Sr2CoAsN in P4/mmm, #123
functional: DFT (r2SCAN)
field gradient Vzz (N): -2.54 ×10²¹ V/m²
field gradient's asymmetry (N): 0.00
quadrupole coupling size (N): 1.26 MHz
highest NQR line (N): 0.941 MHz

Rb3Cu2Br2Cl5 in I4/mmm
functional: r2SCAN+U+rVV10
field gradient Vzz (Cu): 9.02 ×10²¹ V/m²
field gradient's asymmetry (Cu): 0.00
quadrupole coupling size (Cu): 48.0 MHz
highest NQR line (Cu): 24.0 MHz
field gradient Vzz (Br): 28.1 ×10²¹ V/m²
field gradient's asymmetry (Br): 0.00

SrPdPtGa2 intermetallic in P4/nmm, #129
functional: DFT (r2SCAN)
field gradient Vzz (Sr): 0.69 ×10²¹ V/m²
field gradient's asymmetry (Sr): 0.00
quadrupole coupling size (Sr): 5.07 MHz
highest NQR line (Sr): 0.845 MHz
field gradient Vzz (Pd): -3.25 ×10²¹ V/m²
field gradient's asymmetry (Pd): 0.00

TlCuZrF7 (thallium copper zirconium fluoride) in Cmcm, #63
functional: r2SCAN+U
field gradient Vzz (Zr): -7.37 ×10²¹ V/m²
field gradient's asymmetry (Zr): 0.53
quadrupole coupling size (Zr): 31.4 MHz
highest NQR line (Zr): 8.97 MHz

Na2HBO2 in Cmcm
functional: DFT (r2SCAN)
field gradient Vzz (O): -6.29 ×10²¹ V/m²
field gradient's asymmetry (O): 0.32
quadrupole coupling size (O): 3.89 MHz
highest NQR line (O): 1.15 MHz

CuTi4S8 (copper titanium sulfide) in R-3m, #166
functional: DFT (r2SCAN)
field gradient Vzz (Cu): -2.64 ×10²¹ V/m²
field gradient's asymmetry (Cu): 0.00
quadrupole coupling size (Cu): 14.0 MHz
highest NQR line (Cu): 7.02 MHz

Ba2Mg6AgAl intermetallic in R-3m, #166
functional: DFT (r2SCAN)
field gradient Vzz (Ba): -5.33 ×10²¹ V/m²
field gradient's asymmetry (Ba): 0.00
quadrupole coupling size (Ba): 30.4 MHz
highest NQR line (Ba): 15.2 MHz
field gradient Vzz (Mg): -1.86 ×10²¹ V/m²
field gradient's asymmetry (Mg): 0.05

C6H6BrNO2 in P2_1/c, #14
functional: r2SCAN+rVV10
field gradient Vzz (N): 1.66 ×10²¹ V/m²
field gradient's asymmetry (N): 0.41
quadrupole coupling size (N): 0.819 MHz
highest NQR line (N): 0.697 MHz
field gradient Vzz (Br): -7.23 ×10²¹ V/m²
field gradient's asymmetry (Br): 0.39